Ga at the In position in Pd2Au3In (space group Fddd, orthorhombic) (x_Ga = 25%) was studied in MGGAC, where its density of states within about 0.4 eV of the Fermi level equals 0.324 states/eV per atom.

Within BEEF-vdW, In at the Sn position (site 3 of 4) in ZrMn6AlSn5 (space group P-6m2, hexagonal) (1 in every 15 substituted) is found to have a density of states within about 0.4 eV of the Fermi level of 0.631 states/eV per atom, a spin polarisation near the Fermi level of 0.29 % and a largest spin moment on one atom of 2.249 μB.

Within HSE06, Pb at the Ta position in A15 Ta3Sn (1 in every 24 substituted) is found to have a density of states within about 0.4 eV of the Fermi level of 0.542 states/eV per atom.

TiAlBr6 (space group R-3, rhombohedral) was studied in PBEsol, where its density of states within about 0.4 eV of the Fermi level equals 0.442 states/eV per atom, its spin polarisation near the Fermi level equals 89.16 % and its largest spin moment on one atom equals 0.836 μB.